{"compound": "Mg3Ga", "space_group": "#69", "method": "DFT (PBEsol)", "atomic volume [A^3/atom]": 20.2}
{"compound": "TiV3Ru8Ni4", "space_group": "#139", "method": "r2SCAN+rVV10", "theoretical energy gap [eV]": 0.00}
{"compound": "Sc2Pd", "space_group": "Fd-3m", "method": "DFT (PBEsol)", "enthalpy of formation [eV per atom]": -0.66}
{"compound": "Nb6VAl", "space_group": "#200", "system": "Hf_V, 1 in 4", "method": "DFT (PBEsol)", "density of states N(E) averaged over approximately EF ± 0.4 eV [states/eV per atom]": 1.038}
{"compound": "W2Ru5Ir", "space_group": "#139", "system": "Cu_Ir, 1 in 4", "method": "DFT (r2SCAN)", "a [Å]": 5.435, "lattice parameter c [Å]": 7.620, "average nearest-neighbor distance at the 12-coordinate dopant site [Å]": 2.703, "relative change in volume per atom [%]": -0.473}
{"compound": "(100)-oriented Ti5Si surface", "space_group": "#65", "system": "9.8 Å film", "method": "DFT (PBEsol)", "surface energy γ [J m-2]": 1.89}
{"compound": "V2Rh3", "space_group": "Immm", "system": "(001) surface, 6.9 Å film", "method": "DFT (r2SCAN)", "work function Φ [eV]": 4.12}
{"compound": "CaYS2", "system": "(110)-cut slab, about 11 Å thick ({100} on the underlying cubic axes)", "method": "SOGGA", "remark": "doubtful", "work function Φ [eV]": 2.17}
{"compound": "ordered Mo0.5W0.5Pt2Si3", "space_group": "#6", "method": "DFT (LDA)", "remark": "doubtful: it includes the strain energy of another functional's geometry", "formation energy referenced to the Pmc21 phases of MoPt2Si3 and WPt2Si3 [meV atom⁻¹]": -0.441}
{"compound": "(11-20)-oriented Hf3NbAl2C2 surface", "space_group": "#156", "system": "4.8 Å film", "method": "DFT (PBEsol)", "work function Φ [eV]": 3.72}
{"compound": "(100)-oriented Cs2AgCuBr6 surface", "space_group": "#139", "system": "14.8 Å film", "method": "DFT (r2SCAN)", "ionization potential (IP) [eV]": 6.33}
{"compound": "Ni2B", "space_group": "#225", "system": "neutral Vac_Ni, 24-atom cell", "method": "hybrid DFT (HSE06)", "density of states N(E) averaged over approximately EF ± 0.4 eV [states/eV per atom]": 0.226}
{"compound": "Sc2Pd2Ga", "space_group": "#71", "method": "DFT (r2SCAN)", "a [Å]": 4.289, "lattice constant b [Å]": 5.473, "lattice parameter c [Å]": 7.702, "density [g cm⁻³]": 6.842, "mean nearest-neighbor separation [Å]": 2.636, "shortest interatomic distance [Å]": 2.580}
{"compound": "BeZnSnGeP4", "space_group": "#82", "method": "PET-OMAD-S (machine-learned potential)", "bulk modulus B [GPa]": 78}
{"compound": "AsP", "space_group": "#12", "system": "2D form, 2 layers", "method": "r2SCAN+D3(BJ)", "cleaving energy [J m-2]": 0.25}
{"compound": "(110)-oriented Y2PdGa surface", "space_group": "#123", "system": "7.4 Å film", "method": "DFT (PBEsol)", "remark": "doubtful", "density of states N(E) averaged over approximately EF ± 0.2 eV [states/eV per atom]": 0.889}